Simulation summary

Ga3P3H2 [R3m] | r2SCAN+rVV10 (remark: doubtful: it includes the strain energy of another functional's geometry) | heat of formation -0.28 eV atom⁻¹
Ga2InN3 [P3m1], neutral native N interstitial (N_{i}), 24-atom cell | mBJ | net spin magnetization integrated over the cell 1 μB | largest on-site spin moment 0.472 μB
Ba2Sr2Mg2P3Cl3 [Cm] | GGA-PBEsol (remark: doubtful: the cell and its end members may not have kept one structure) | alloy formation enthalpy from the C2/m parent compounds Ba4Mg2P3Cl3 and Sr4Mg2P3Cl3 2.154 meV per atom
B2 NiAl [Pm-3m] | GGA-PBE | average DOS within approximately ±0.4 eV of the Fermi level 0.432 states/eV per atom